formula; symmetry; method; remark; heat of formation [eV per atom]
hexagonal VZr2C; P-6m2, No. 187; RPA@r2SCAN; -; -0.30
monoclinic In4O4I3Br; Cm, No. 8; HSE06+D3(BJ); -; -1.31
tetragonal Al2BaTe4; I422, No. 97; PET-OMAD-S (machine-learned potential); -; -0.85
HfZrNbN2; R3m; GGA-PBEsol; -; -1.47
Cu2Al2SeS3; C2; r2SCAN+D4; doubtful: it includes the strain energy of another functional's geometry; -0.94
tetragonal Zn2Be2STe3; P-4m2, No. 115; PBEsol+D3; -; -0.44
hexagonal Sn3C; P63mc, No. 186; DFT-LDA; -; 0.56
SrCaC2O6; R-3; r2SCAN meta-GGA; -; -2.45